DFT results

Formula & System & Functional & Remark & ¹¹⁵In quadrupolar coupling constant C_Q [MHz] \\
\hline
amorphous InGaZnO4 & In atom (bonded to 5 O; to 6 O without the defect; 2.23 Å from the defect) at an O vacancy (charge +2; the missing O was bonded to 2 In and 1 Zn; nearest metals In at 2.2 Å, Ga at 2.4 Å, Zn at 2.7 Å, Ga at 3.0 Å and In at 3.0 Å) & HSE06 on r²SCAN geometries & such values missed their lab check, which had only other elements; a learned potential made the glass & -217 \\